Computed values

3R-WS2 (R3m) was studied in GFN1-xTB (tight binding) (remark: doubtful: it relaxed to a cell whose proportions differ from the given one's by over 8%), where its lowest zone-centre optic mode frequency (negative when imaginary) equals 309.8 cm-1.

SiNbC2 (I41/amd) was studied in GGA-PBEsol, where its lowest zone-centre optic mode frequency (negative when imaginary) equals -165.9 cm-1.